MACE-MPA-0 (machine-learned potential) gives WMoO6 (Imma) (+1.5% uniaxial strain along [010]) a volume of 14.7 Å³ per atom.